Computed values

Crystal	Symmetry	System	Method	Remark	Result
Ti3WO8	P2/m	[010]–[001] shear strain: +1.5%	PBEsol	-	energy relative to the unstrained cell 0.823 meV/atom; shear stress 1.651 GPa
W2SeTe3	P3m1	+2.4% uniaxial strain along [11-20]	LDA	-	energy relative to the unstrained cell 5.982 meV/atom; uniaxial stress, positive in tension 3.410 GPa
MnCaF4	I4/mcm	+2.4% (001) biaxial strain, out-of-plane dimension fixed	SevenNet-l3i5 (machine-learned potential)	-	energy relative to the unstrained cell 7.250 meV/atom; mean in-plane stress, positive in tension 3.453 GPa
ordered Sn0.5Ge0.5F4	C2/m	uniaxial [010] strain of +2%, laterally clamped	LDA	-	energy relative to the unstrained cell 4.115 meV/atom; uniaxial stress, positive in tension 5.578 GPa
Zr2HfSnTe8	-	sheet, +0.8% biaxial strain in its plane	MACE-MPA-0 (machine-learned potential)	-	energy relative to the unstrained cell 0.840 meV/atom; mean in-plane stress, positive in tension 0.334 N/m
Ni7Pd2Fe2Mn	P4mm	(001)-plane biaxial strain: -1%	PET-OMat-S (machine-learned potential)	-	energy relative to the unstrained cell 1.637 meV/atom; mean in-plane stress, positive in tension -2.224 GPa
NbTiO4	Cmmm	+3% (001) biaxial strain, out-of-plane dimension fixed	SevenNet-0 (machine-learned potential)	-	energy relative to the unstrained cell 26.77 meV/atom; mean in-plane stress, positive in tension 11.23 GPa
AlMn2O4	Imma	(001)-plane biaxial strain: +0.5%	CHGNet 0.3.0 (machine-learned potential)	-	energy relative to the unstrained cell 0.201 meV/atom; mean in-plane stress, positive in tension 0.593 GPa
W6Ta	C2/m	(001)-plane biaxial strain: -3.6%	EAM (force field)	-	energy relative to the unstrained cell 68.65 meV/atom; mean in-plane stress, positive in tension -19.10 GPa
Sc5YN6	Pmmm	-3% (001) biaxial strain, out-of-plane dimension fixed	PBEsol	-	energy relative to the unstrained cell 36.89 meV/atom; mean in-plane stress, positive in tension -17.59 GPa
Li6PBi	P-6m2	+1.5% (0001) biaxial strain, out-of-plane dimension fixed	PBE	-	energy relative to the unstrained cell 2.230 meV/atom; mean in-plane stress, positive in tension 1.317 GPa
cubic CsO4Cl	-	-1% uniaxial deformation along [110]	r2SCAN	-	energy relative to the unstrained cell 0.235 meV/atom; uniaxial stress, positive in tension -0.168 GPa
delta3-molybdenum mononitride	-	uniaxial [0001] strain of -3%, laterally clamped	r2SCAN	-	energy relative to the unstrained cell 22.69 meV/atom; uniaxial stress, positive in tension -24.17 GPa
VHf3CN3	Amm2	[010]–[001] shear strain: +4.5%	PET-OMat-S (machine-learned potential)	-	energy relative to the unstrained cell 9.887 meV/atom; shear stress 6.270 GPa
TaSiC2	P3m1	(0001)-plane biaxial strain: +1%	AM05	-	energy relative to the unstrained cell 3.014 meV/atom; mean in-plane stress, positive in tension 4.054 GPa
ordered Hf0.5Zr0.5O2	I-4m2	[110]–[001] shear strain: +3%	r2SCAN	-	energy relative to the unstrained cell 0.951 meV/atom; shear stress 0.722 GPa
IGZO	R3m	(0001)-plane biaxial strain: -0.75%	PET-OMAD-S (machine-learned potential)	-	energy relative to the unstrained cell 1.149 meV/atom; mean in-plane stress, positive in tension -2.086 GPa
ordered Mg0.375Zn0.625O	Cm	-2.25% (100) biaxial strain, out-of-plane dimension fixed	rigid-ion Morse (force field)	-	energy relative to the unstrained cell 12.94 meV/atom; mean in-plane stress, positive in tension -8.231 GPa
NaOH	R3m	+1.5% shear strain between [0001] and [11-20]	AM05	-	energy relative to the unstrained cell 0.182 meV/atom; shear stress 0.381 GPa
CdZn3S3Se	P3m1	+1.5% biaxial strain in the (0001) plane	PET-OMat-S (machine-learned potential)	-	energy relative to the unstrained cell 3.650 meV/atom; mean in-plane stress, positive in tension 1.689 GPa
A15 V3Ge	Pm-3n	-4.5% biaxial strain in the (001) plane, other dimensions held	PET-OMat-S (machine-learned potential)	-	energy relative to the unstrained cell 69.59 meV/atom; mean in-plane stress, positive in tension -21.18 GPa
GeSnO4	Cmmm	+3% uniaxial strain along [010]	SevenNet-l3i5 (machine-learned potential)	-	energy relative to the unstrained cell 10.17 meV/atom; uniaxial stress, positive in tension 9.256 GPa
Ni9Fe2Mn	P-3m1	+1.5% uniaxial deformation along [11-20]	MEAM (force field)	-	energy relative to the unstrained cell 1.655 meV/atom; uniaxial stress, positive in tension 3.071 GPa
Ag3Ni2In	P-6m2	+1% biaxial strain in the (0001) plane	r2SCAN	doubtful	energy relative to the unstrained cell 1.648 meV/atom